When gaseous AsH(NEtMe)2⁺ (doublet, cation of: bis(ethylmethylamino)arsine) is calculated with ωB97X-D3(BJ), the As–H distance (center to ligand) is 1.521 Å, the smallest arsenic–nitrogen internuclear separation (central atom to ligand) is 1.763 Å, the maximum As–N distance (central atom to ligand) is 1.957 Å, the minimum H-As-N angle is 88 degrees, the ∠(H–As–N)_max is 100 degrees and the N–As–N angle is 103 degrees.